When MnIrCoGe (space group F-43m) is calculated with HSE, the near-Fermi-level density of states (DOS, window half-width ≈ 0.2 eV) is 0.238 states/eV per atom, the spin polarization near the Fermi level is 43.08 % and the max. atomic spin moment ms is 3.867 μ_B.
We ran LDA on Mn2IrIn (space group F-43m, cubic) and found that its near-Fermi-level density of states (DOS, window half-width ≈ 0.2 eV) is 0.726 states/eV per atom, its average vF is 3.044 10⁵ m/s, its spin polarization near the Fermi level is -16.03 % and its max. atomic spin moment ms is 3.352 μ_B.